Computed values

Crystal, Symmetry, Functional, Remark, Energy of formation [eV per atom]
orthorhombic Zn2ZrO4, "Imma, #74", DFT-LDA, -, -2.53
Rb3Li2I5, Immm, r2SCAN meta-GGA, -, -1.69
monoclinic Zr2As2O, "C2/m, #12", MS0, doubtful: it includes the strain energy of another functional's geometry, -1.67
monoclinic Cu2HgSnS2Se2, "C2, #5", DFT (PBEsol), -, -0.30